DFT results

Compound	Space group	Case	Method	Remark	Seebeck coefficient at 600 K (doping 1e+18 per cm³) [μV/K]	Seebeck coefficient at 600 K (doping 1e+19 per cm³) [μV/K]	Seebeck coefficient at 600 K (doping 1e+20 per cm³) [μV/K]	Seebeck coefficient at 600 K (doping 1e+21 per cm³) [μV/K]
monoclinic S4SiSn2	P2_1/c	n-type carriers	HSE06 + spin-orbit coupling	-	-660	-462	-267	-91
palmierite-type Ba3Nb2O8	-	hole transport	r2SCAN + spin-orbit coupling	-	826	628	430	232
orthorhombic AsAuS	Pca2_1	n-type carriers	r2SCAN + spin-orbit coupling	The undoped crystal's own electrons and holes change the coefficient by 10 μV/K or more up to 10¹⁸ per cm³ at 600 K and up to 10¹⁹ at 900 K, and the second set's often at heavier doping and lower temperature too. Those values hang on the gap, and on giving electrons and holes the same relaxation time. r2SCAN usually makes a gap too narrow. HSE06 gives these bands a gap of 0.84 eV	-371	-347	-175	-76
matlockite (lead chloride fluoride)	-	n-type carriers	HSE06 + spin-orbit coupling	-	-504	-309	-141	-100
monoclinic LaLiO2	P2_1/c	hole transport	HSE06 + spin-orbit coupling	-	734	536	340	160
orthorhombic BaMg2Se3	Immm	hole transport	r2SCAN + spin-orbit coupling	-	518	323	158	120
tetragonal CaCr2O8Sr	I-4m2	n-type carriers	r2SCAN + spin-orbit coupling	-	-634	-437	-244	-89
monoclinic O6Pb4Ti	Cc	n-type carriers	HSE06 + spin-orbit coupling	-	-638	-440	-244	-64
tetragonal AsCa2	I4/mmm	hole transport	HSE06 + spin-orbit coupling	-	-154	100	318	129
orthorhombic GeO4Sn	Cmmm	hole transport	HSE06 + spin-orbit coupling	-	633	436	244	93
monoclinic BaGeO5Sn	C2/c	hole transport	r2SCAN + spin-orbit coupling	-	762	563	365	166
NaCl-type scandium monobismuthide	-	n-type carriers	HSE06 + spin-orbit coupling	-	-10	-10	-11	-11